First-principles data

[B3LYP-D4/C-PCM with 12 explicit outer waters] neutral complex [ZrBr(OH)₃(H₂O)₂] in water, octahedrally coordinated, singlet spin state: ⟨d(Zr–Br)⟩ = 2.818 Å, ⟨r(Zr–OOH)⟩ = 2.003 Å, average Zr–Ow bond distance = 2.300 Å, number of solute–H···OH₂ hydrogen bonds to the outer waters = 6, hydrogen-bond number NHB (donor: outer waters, acceptor: solute) = 4